Task: estimate the LAK on r²SCAN geometries result for a Zn atom (bonded to 4 O; 3.92 Å from the defect) at an O vacancy holding one H (charge +1; as H on metal; the missing O was bonded to 1 In, 1 Ga and 2 Zn; nearest metals Ga at 1.9 Å, Zn at 2.4 Å, Zn at 2.5 Å, In at 2.8 Å and Ga at 3.3 Å) in a-InGaZnO4 obtained at a quenching rate of 270 K ps⁻¹ (remark: such values missed their lab check; a learned potential made the glass).
Answer: C_Q (e²qQ/h) of ⁶⁷Zn -25.4 MHz